tetragonal BaCd$_2$Zn$_2$ [I4/mmm]
functional: phonons alone in PBEsol, at 300 K
electron mean free path λ (300 K): 4.7 nm

trigonal C$_2$La$_2$Th [P$\bar{3}$m1]
functional: phonons alone in PBEsol, at 300 K
electron mean free path λ (300 K): 5.2 nm